DFT results

With r²SCAN+D3(BJ), we obtain for orthorhombic OsOBr<sub>2</sub> [Immm] a density of states within about 0.2 eV of the Fermi level of 0.220 states/eV per atom and a mean Fermi velocity of 8.122 10⁵ m/s.
Calculations on monoclinic Pb<sub>2</sub>SnSeTe<sub>2</sub> [C2] with r²SCAN+rVV10 yield a volume of 31.7 Å³/atom.
Calculations on rhombohedral CuSnAsSe [R3m] with SevenNet-l3i5 (machine-learned potential) (remark: without LO-TO splitting) yield a top optical phonon of 216 cm-1.
With DFT-HSE06, we obtain for WPt2Ni [I-4m2] a calculated band gap of 0.00 eV.